First-principles data

Formula, Space group, Theory, Shear modulus [GPa], Young's modulus [GPa], experimental value
orthorhombic VScO₃, Ibca, r2SCAN+U, 87, 228, -
trigonal Ti₃Se₂S₄, P3m1, r2SCAN+D4, 26, 62, -
orthorhombic ZrAgCsTe₃, Cmcm, r2SCAN+rVV10, 18, 45, -
orthorhombic Dy₂CsCl₇, Pnma, r2SCAN+rVV10, 10, 27, -
YNi2Ga2, P4/nmm, r2SCAN+rVV10, 36, 98, -
orthorhombic ZnHg₂S₃, Cmc2₁, r2SCAN, 20, 55, -
GaAlO3, R32, r2SCAN, 129, 330, -
inverse spinel SnZn₂O₄, Imma, r2SCAN, 65, 173, -
alpha-Cr₂BaO₇, -, r2SCAN+U, 15, 38, -
4H-SiC, -, r2SCAN, 202, 468, "Young's modulus 437 GPa (mixed 4H and 6H, ceramic, 1 wt% C added, 0.38 wt% O in powder, mainly 4H); SiC (phase not stated): shear modulus 168 GPa (298 K)"
orthorhombic Ca₃Li₄P₄, Immm, r2SCAN, 46, 107, -
monoclinic Mn₃Se₄O₁₂, P2₁/c, r2SCAN+U, 38, 92, -
CoZnGa2, P42/mnm, r2SCAN, 66, 165, -
CuGe2As3, Cc, r2SCAN+rVV10, 43, 109, -
hexagonal In₅Ac, P6/mmm, r2SCAN, 26, 67, -
tetragonal RbGe, I4₁/acd, r2SCAN, 10, 24, -
spinel Y2CdS4, Fd-3m, r2SCAN, 24, 65, -
Cs3Tl7Bi4, C2/m, r2SCAN+rVV10, 10, 27, -
hexagonal Ru₂B₃, P6₃/mmc, r2SCAN, 190, 475, -
V2Mn3Al, P-3m1, r2SCAN, 85, 197, -
tetragonal Ru₃Ti₅, P4/mmm, r2SCAN, 93, 238, -
tetragonal GaPtTi₂, I4/mmm, r2SCAN, 54, 147, -
Sr3Nd2Sn4, P21/c, r2SCAN, 23, 57, -
α-AlBaF₅, -, r2SCAN, 28, 70, -